Computed values

When Zn substituting for Co at the Σ11 (113)[1-10] symmetric tilt grain boundary in fluorite CoSi2 (1.07 solute atoms per nm²) is calculated with RPBE (remark: not checked against measurements), the segregation energy from the same sort of site in bulk CoSi2 (negative if bound) (most stable site) is -0.46 eV.